Computed values

| crystal | case | functional | remark | result |
|---|---|---|---|---|
| pristine (0001) facet of α-phase Al2O3 | Cl atom (bonded to O of the surface) of reacted Cl2 (split into Cl (on O) and Cl (on Al)), 0.73 nm⁻² coverage | PBEsol ΔSCF on r2SCAN+rVV10 geometries | its lab check passed, but had no case like this; other products may be lower; less sure, as electrons probably drifted into a level that the hole pulls down | Cl 2p3/2 core-electron binding energy (CEBE) from the adsorbate-free substrate's vacuum level on a scale anchored to one measured line 205.13 eV |
| hydroxylated monoclinic HfO2(-111) surface (2.3 terminal OH/nm², 2.3 bridging OH/nm²) | Cl atom (bonded to Hf of the surface; accepting an H bond from O) of reacted Si(nPr)Cl3 (split into C3H7Cl2Si (on Hf and O) and Cl (on Hf)), 0.76 nm⁻² coverage | r2SCAN ΔSCF on r2SCAN+rVV10 geometries | its lab check passed, but had no case like this; other products may be lower | Cl 2p3/2 core-electron binding energy (CEBE) from the adsorbate-free substrate's vacuum level on a scale anchored to one measured line 202.83 eV |
| OH-terminated amorphous SiO2 (4.1 OH nm⁻²) | Cl atom (bonded to Zr; one of 4 alike) of intact adsorbed ZrCl4, 0.69 nm⁻² coverage | HSE06 ΔSCF on r2SCAN+rVV10 geometries | its lab check passed, but had no case like this; one small patch, and a learned potential made the glass; the surface is metastable, as it has a lower form | Cl 2p3/2 core-electron binding energy (CEBE) from the adsorbate-free substrate's vacuum level on a scale anchored to one measured line 204.10 eV |
| Mo(110) with one threefold-site O atom per two top-layer Mo atoms (2×1 periodicity) | Cl atom (in Cl3Hf; bonded to Hf, and to Mo of the surface) of the adsorbed product of the step HfCl4 → HfCl3* + Cl*, 0.89 nm⁻² coverage | RPBE ΔSCF on r2SCAN+rVV10 geometries | its lab check passed, but had no case like this; the product may have lower forms | Cl 2p3/2 BE (vs. EF, one-point calibration to experiment) 199.15 eV |
| bare RuAl(110) | Cl atom (bonded to Al, and to Ru of the surface; one of 2 alike) of intact adsorbed AlMeCl2, coverage 1.00 per nm² | PBEsol ΔSCF on r2SCAN+rVV10 geometries | its lab check passed, but had no case like this; at best metastable, as a reacted form is lower | Cl 2p3/2 BE (vs. EF, one-point calibration to experiment) 198.81 eV |
| clean (111) surface of iridium | Cl atom (bonded to 3 Ir of the surface) of reacted SiHCl3 (split into Cl2Si (on Ir), H (on Ir) and Cl (on Ir)), 0.98 nm⁻² coverage | RPBE ΔSCF on r2SCAN+rVV10 geometries | its lab check passed, but had no case like this; other products may be lower | Cl 2p3/2 BE (vs. EF, one-point calibration to experiment) 198.86 eV |
| CoSi2(111) (bare, Si-Co-Si termination) | Cl atom (in BCl2; bonded to B) of reacted BCl3 (split into BCl2 (on Co and Si) and Cl (on Co and Si)), 0.91 nm⁻² coverage | RPBE ΔSCF on r2SCAN+rVV10 geometries | its lab check passed, but had no case like this; other products may be lower | Cl 2p3/2 BE (vs. EF, one-point calibration to experiment) 199.02 eV |
| clean (0001) surface of cobalt | Cl atom (bonded to 3 Co of the surface; one of 2 alike) of the adsorbed product of the step MoCl4* → MoCl3* + Cl* (earlier: MoCl5 dissociates at its bond to Cl), 1.19 nm⁻² coverage | r2SCAN ΔSCF on r2SCAN+rVV10 geometries | its lab check passed, but had no case like this; the product may have lower forms | Cl 2p3/2 BE (vs. EF, one-point calibration to experiment) 198.53 eV |